Calculated properties

r2SCAN meta-GGA run on NdPtPb intermetallic in P-62m finished: density = 12.60 g cm⁻³, E_hull (compound itself excluded from the hull) = -57 meV per atom, DOS at the Fermi level = 0.34 per eV per atom
r2SCAN meta-GGA run on AuIn2 intermetallic in Fm-3m finished: density = 9.97 g cm⁻³, E_hull (compound itself excluded from the hull) = -63 meV per atom, crystal binding energy relative to isolated atoms = 3.04 eV/atom, DOS at the Fermi level = 0.33 per eV per atom; vs experiment: density 10.3 g/cm³
r2SCAN meta-GGA run on CN3Ti4 in Pm-3m finished: density = 5.30 g cm⁻³, E_hull (compound itself excluded from the hull) = 5 meV per atom, crystal binding energy relative to isolated atoms = 6.82 eV/atom, DOS at the Fermi level = 0.36 per eV per atom
r2SCAN meta-GGA run on RhAuSn2 intermetallic in Pmma finished: density = 10.71 g cm⁻³, E_hull (compound itself excluded from the hull) = 20 meV per atom, crystal binding energy relative to isolated atoms = 4.16 eV/atom, DOS at the Fermi level = 0.34 per eV per atom
r2SCAN meta-GGA run on Pt7Ag9Ga2 intermetallic in P3m1 finished: density = 13.59 g cm⁻³, E_hull (compound itself excluded from the hull) = 25 meV per atom, crystal binding energy relative to isolated atoms = 4.16 eV/atom, DOS at the Fermi level = 0.36 per eV per atom
r2SCAN meta-GGA run on lanthanum iridium oxide La3Ir2O in C2/c finished: density = 9.51 g cm⁻³, E_hull (compound itself excluded from the hull) = 104 meV per atom, crystal binding energy relative to isolated atoms = 6.29 eV/atom, DOS at the Fermi level = 0.43 per eV per atom
r²SCAN+rVV10 run on Tl2Al(BO3)3 in C2/c finished: density = 6.76 g cm⁻³, E_hull (compound itself excluded from the hull) = 20 meV per atom, crystal binding energy relative to isolated atoms = 5.67 eV/atom
r2SCAN meta-GGA run on SSeSn in Pmn21 finished: density = 4.85 g cm⁻³, crystal binding energy relative to isolated atoms = 3.37 eV/atom
r²SCAN+rVV10 run on InGaAs2 in Pmn21 finished: density = 5.52 g cm⁻³, E_hull (compound itself excluded from the hull) = 15 meV per atom, crystal binding energy relative to isolated atoms = 3.34 eV/atom
r2SCAN meta-GGA run on magnesium hafnium oxide MgHf4O9 in I-4 finished: density = 9.30 g cm⁻³, crystal binding energy relative to isolated atoms = 7.44 eV/atom
r²SCAN+rVV10 run on gold indium aluminum sulfide Au2InAlS4 in I-42m finished: density = 6.23 g cm⁻³, crystal binding energy relative to isolated atoms = 3.80 eV/atom
r2SCAN meta-GGA run on barium terbium oxide Ba3Tb2O6 in P42/mnm finished: density = 6.59 g cm⁻³, E_hull (compound itself excluded from the hull) = 50 meV per atom
r2SCAN meta-GGA run on Rb2NiSe2 in Immm finished: density = 4.58 g cm⁻³, E_hull (compound itself excluded from the hull) = 14 meV per atom, crystal binding energy relative to isolated atoms = 3.18 eV/atom
r2SCAN meta-GGA run on AsGeTh2 in R-3m finished: density = 9.13 g cm⁻³, E_hull (compound itself excluded from the hull) = 0 meV per atom, crystal binding energy relative to isolated atoms = 5.94 eV/atom, DOS at the Fermi level = 0.44 per eV per atom
r²SCAN+rVV10 run on indium hafnium selenide In2HfSe3 in C2/m finished: density = 6.76 g cm⁻³, E_hull (compound itself excluded from the hull) = 95 meV per atom, crystal binding energy relative to isolated atoms = 4.24 eV/atom
r2SCAN meta-GGA run on scandium nickel silicide ScNi4Si in Cccm finished: density = 6.81 g cm⁻³, E_hull (compound itself excluded from the hull) = 34 meV per atom, crystal binding energy relative to isolated atoms = 5.10 eV/atom, DOS at the Fermi level = 0.75 per eV per atom